First-principles data

O-covered Ru(0001) prepared by dosing 1000 L of O2 at 700 K
functional: BEEF-vdW (VASP)
E_ads of the last O atoms: -1.30 eV
average adsorption energy E_ads per oxygen adatom: -2.12 eV